r2SCAN meta-GGA gives HfZrO in P2_1/c, #14 a net spin moment of 0.00 Bohr magnetons per atom.

the study of adsorption in HSE06 (starting from r2SCAN's structures) gives a (102) slab of ScNi4P3 in P4/mmm, #123 a H adsorption energy (HSE06) of 0.316 eV, a HSE06 adsorption energy of CO of -1.22 eV and an atomic hydrogen adsorption energy minus CO adsorption energy with the HSE06 hybrid functional of 1.54 eV.